Calculated properties

DFT (PBEsol) run on In5P2AsSb2 (space group R3m), (11-20) surface, 6.5 Å film finished: surface energy γ = 0.51 J m⁻²
DFT (PBEsol) run on Zn2CdMgS4 (space group No. 6), neutral sulfur monovacancy (next to 1 Cd, 2 Mg and 1 Zn), 32 atoms per supercell, pure elements as reference (remark: doubtful: it includes the strain energy of another functional's geometry) finished: E_form = 3.67 eV
PET-OMAD-S (machine-learned potential) run on W3Ta (space group No. 166) finished: elastic stiffness c44 = 97.87 GPa, Hill-averaged Poisson ratio = 0.334, polycrystalline longitudinal sound velocity = 4.581 km s⁻¹, polycrystalline shear wave velocity = 2.289 km s⁻¹, Debye temperature from elastic constants = 302.8 K
DFT (PBE) run on MgCdSSe (space group R3m) finished: cell volume per atom = 26.4 Å^3/atom
DFT (r2SCAN) run on NbTaY2O8 (space group No. 5), neutral antisite niobium on the yttrium sublattice (site 1 of 2), supercell of 24 atoms finished: average nearest-neighbor outward relaxation at the defect site = -0.055 Å, largest atomic shift in the host crystal = 0.076 Å
PBE+D3(BJ) run on In6P5As (space group R3) finished: calculated bandgap = 0.44 eV
PET-OMAD-S (machine-learned potential) run on InAlTl2Se4 (space group No. 121) finished: cell volume per atom = 26.3 Å^3/atom
DFT (PBE) run on GaAlP2 (space group R3m), (11-20) surface, 7.7 Å film finished: ionisation energy = 5.51 eV
DFT (PBE) run on NiPdGeSi (space group No. 25), (110) surface, film 9.3 angstroms in thickness finished: E_vac − EF = 4.53 eV
HSE06@PBE run on ZnSe (space group P4/nmm), sheet, 1 layer finished: E_vac − E_CBM = 3.18 eV [experiment: ZnSe (F-43m): electron affinity = 4.06 eV]
DFT (PBEsol) run on Zn2CdS2Se (space group No. 44), (100) surface, film 3.9 angstroms in thickness finished: E_vac − E_CBM = 3.49 eV
PBE+D3(BJ) run on Al3Ga3P4Sb2 (space group No. 25) finished: calculated maximum gap around the Fermi energy = 0.778 eV, calculated energy gap between occupied and unoccupied states = 0.778 eV
DFT (PBE) run on NbVO4 (space group No. 44), (100) surface, film 6.0 angstroms in thickness finished: E_vac − EF = 4.28 eV
DFT (PBEsol) run on Co2FeLi3O6 (space group No. 12), neutral oxygen monovacancy (next to 1 Co, 2 Fe and 3 Li), supercell of 36 atoms finished: average nearest-neighbor outward relaxation at the defect site = 0.018 Å, largest atomic shift in the host crystal = 0.155 Å
DFT (PBE) run on ZnCd3Se2S2 (space group No. 25) finished: mass density = 4.949 g cm⁻³, average nearest-neighbor distance = 2.510 Å, lattice parameter a = 4.173 Å, cell length b = 8.436 Å, cell parameter along the c axis = 5.954 Å, mean bond length at the Se site for 4-fold coordination = 2.615 Å
LDA (VWN) run on L12 InAg3, (111) surface, film 4.9 angstroms in thickness (remark: doubtful: it includes the strain energy of another functional's geometry) finished: surface energy γ = 0.99 J m⁻²
DFT (PBEsol) run on half-Heusler MnNiSb, (110) surface, film 8.3 angstroms in thickness finished: E_vac − EF = 4.24 eV
DFT (PBEsol) run on Co2HfSi2 (space group I4/mmm), Fe substituting for Co, 25% Fe finished: lattice parameter a = 3.720 Å, cell parameter along the c axis = 9.415 Å, average distance from the impurity site to the 4 nearest atoms = 2.205 Å, atomic volume change ΔΩ/Ω0 = 0.546 %
DFT (LDA) run on Mg2H2O3 (space group No. 164), two-dimensional structure, 1 layer thick finished: E_vac − E_CBM = 1.19 eV
PBE+D3(BJ) run on wurtzite CuCl (space group P63mc) finished: calculated bandgap = 0.69 eV [experiment: CuCl (F-43m): band gap = 3.3 eV (at the zone centre)]
HSE06@PBE run on ZrO2 (space group No. 29), neutral oxygen monovacancy (3-fold site), supercell of 24 atoms finished: calculated maximum gap around the Fermi energy = 3.718 eV, calculated energy gap between occupied and unoccupied states = 1.715 eV [experiment: undoped ZrO2 (phase not stated): band gap = 5.8 eV (indirect)]
DFT (PBEsol) run on WC-type TaN, (11-20) surface, film 5.9 angstroms in thickness finished: DOS near EF (about ±0.2 eV) = 0.559 states/eV per atom
PET-OMat-S (machine-learned potential) run on rammelsbergite (NiAs2) (space group No. 58), (001) surface, film 8.9 angstroms in thickness finished: surface energy γ = 0.96 J m⁻²
DFT (LDA) run on ZnMnTe2 (space group No. 58), (001) surface, film 4.2 angstroms in thickness (remark: doubtful) finished: DOS near EF (about ±0.4 eV) = 0.434 states/eV per atom